{"compound": "CaPdAs (calcium palladium arsenide)", "space_group": "P-6m2", "method": "DFT-r2SCAN", "bulk modulus K [GPa]": 75}
{"compound": "LiCu3MnS4 (lithium copper manganese sulfide)", "space_group": "P-43m", "method": "DFT-r2SCAN", "average Bader volume per Li atom [Å³]": 3.8, "average Bader volume per Cu atom [Å³]": 13.5, "average Bader volume per Mn atom [Å³]": 10.3, "average Bader volume per S atom [Å³]": 26.4}